According to PBEsol on r²SCAN+rVV10 geometries, a slab model of the orthorhombic Pca21 HfO2 (010) surface (free-standing, 6 cation layers) (polar axis c, with 2 HCl taken up on each face per 26 Å² cell) (remark: not checked against measurements; sensitive to the arrangement of H) has an unsigned vacuum potential jump ΔV_vac between opposite faces of 0.00 eV.
At the rev-vdW-DF2 level, the band of the skeletal bend at Hf bonded to three Cl and two O (mixed with the torsion of OH bonded to Si; Hf-O stretch of OH bonded to two Hf; one mode per cell) at the reacting site after the step Hf-O-H* + HfCl4 → Hf-O-HfCl3* + HCl (earlier: HfCl4 binds at O-H and loses Cl as HCl, then H2O replaces the grafted group's Cl with OH, releasing HCl (three times)) on alpha-cristobalite SiO2 (101) surface carrying 4.9 × 10¹⁴ single silanols/cm² (1.6 nm² cell) (remark: such values missed their lab check in r2SCAN+rVV10; the product may have lower forms) shows a band position (harmonic approximation) of 515 cm^-1.
At the HSE06 on r²SCAN geometries level, an In atom (neighbours O at 2.04, 2.08, 2.19 and 2.28 Å; nearest metal Ga at 2.83 Å; 1.82 Å from the defect) with the most spin in its sphere at an O vacancy (charge +1; the missing O was bonded to 2 In and 1 Ga; nearest metals In at 1.8 Å, Ga at 2.0 Å, Zn at 3.0 Å, In at 3.1 Å and Ga at 3.4 Å) in a-InGaZnO4 at a low density of 4.75 g/cm³ (remark: a learned potential made the glass; this form is never the stable one in HSE06) shows a s-orbital spin population in the atom's PAW sphere of 0.072 electrons, a p-orbital spin population in the atom's PAW sphere of 0.077 electrons and a d-orbital spin population in the atom's PAW sphere of 0.014 electrons.
According to PBEsol ΔSCF on r²SCAN+rVV10 geometries, a Cl atom (in Cl3OW; bonded to W) of reacted WOCl4 (split into Cl3OW (on O and Ru) and Cl (on Ru)) on (2×2)-O_hcp/Ru(0001) at θ_O = 0.25 (coverage 0.99 per nm²) (remark: not checked against measurements; other products may be lower) has a BE(Cl 2p3/2) + Φ(adsorbate-free surface) − BE(Cl 2p3/2, Cl bonded to W in WOCl4 gas) of -2.73 eV.
At the r²SCAN on r²SCAN+rVV10 geometries level, a surface Mo atom (bonded to 10 Mo, and to Cl of the adsorbate; level with the adsorbate-free surface's top heavy atom; one of 8 alike) beside the adsorbed product of the step WCl4* → WCl3* + Cl* (earlier: WCl5 dissociates at its bond to Cl) on bare Mo(110) surface (coverage 0.89 per nm²) (remark: the product may have lower forms) shows a Bader atomic charge q(Mo) in the electronic ground state of 0.13 e, a Q_Bader of Mo (final state, incl. core-hole charge) of -0.30 e and a range of initial-state Mo 3d5/2 core-level shifts among like atoms (max − min) of 0.16 eV.
According to DFT-PBEsol, the band of the Si-H stretch of SiH bonded to three Si (2 modes per cell) at the reacting site after the step N-H* + MoO2Cl2 → N-MoO2Cl* + HCl on 2×1-reconstructed (100) face of silicon with each row consisting of identically oriented NH2–Si–Si–H dimers (1.2 nm² cell) (remark: not checked against measurements; the product may have lower forms; rough, from few k-points) has an integrated IR absorption intensity per cell, summed over both in-plane polarisations of 36 km/mol.